O/TiN(100) at a coverage of 22.4 atoms/nm² on the initially bare surface, recoil ejection of Ti from the surface, Ti atom 2.15 Å below the topmost atom, with 5 Ti-O bonds to the surface, 14.77 eV recoil along the outward surface normal, 0.71 nm² cell, 0 K, single trajectory
functional: r²SCAN molecular dynamics
restoring force on the titanium atom at t = 68 fs: 1.65 eV/Å
restoring force on the titanium atom at t = 87.58 fs: 0.96 eV/Å
restoring force on the titanium atom at t = 108.37 fs: 0.43 eV/Å
restoring force on the titanium atom at t = 130.83 fs: 0.20 eV/Å